DFT results

According to DFT (LDA), zirconium mononitride (P6₃/mmc) (remark: doubtful) has a mean Fermi velocity of 4.672 10⁵ m/s.
At the PBE+D3(BJ) level, CrB-type strontium monosilicide (Cmcm) (remark: doubtful) shows a mean Fermi velocity of 3.767 10⁵ m/s.
According to vdW-DF, D022 vanadium trialuminide has a mean Fermi velocity of 2.120 10⁵ m/s.
According to DFT (LDA), InPN₂ (P3m1) (remark: doubtful) has a mean Fermi velocity of 4.793 10⁵ m/s.
At the RPBE level, TiCo2Hg (Fm-3m) shows a mean Fermi velocity of 2.782 10⁵ m/s.
At the DFT-PBEsol level, PdCoO₂ delafossite shows a mean Fermi velocity of 3.861 10⁵ m/s.
According to WC, GdTl₃ (Pm3̄m) has a mean Fermi velocity of 4.518 10⁵ m/s and a largest spin moment on one atom of 6.944 μB.
According to DFT-PBE, barium monosilicide (Cmcm) (remark: doubtful) has a mean Fermi velocity of 2.816 10⁵ m/s.